Calculated properties

Task: estimate the GGA-PBE result for ordered Sn0.5Si0.5O2 (#5) ((010) in-plane biaxial strain of +1.2%).
Answer: lattice constant a 9.253 Å, cell length b 5.239 Å, lattice constant c 9.285 Å, density 3.112 g/cm³, average nearest-neighbor distance 1.770 Å and shortest Si nearest-neighbour distance 1.631 Å

Q: What does GGA-PBEsol give for CdMnSeTe (Cm)?
A: The ΔEf is -0.3 eV per atom.

Q: What does GGA-PBE give for ordered AlP0.5As0.5 (#160)?
A: The ε(0) is 11.

Task: estimate the r²SCAN result for ordered Mg0.75Zn0.25O (#221).
Answer: calculated band gap 3.0 eV